Computed values

r²SCAN+rVV10 shifted to the HSE06 gap predicts that CaYbCN2I2 [Cm, No. 8] has a long-wavelength limit of the optical refractive index n∞ of 1.93, an electronic part of the relative permittivity (εel) of 3.73, an index of refraction n for 589 nm light of 2.00, a double refraction at long wavelengths of 0.223, a birefringence Δn at 589 nm of 0.248 and a νd of 15.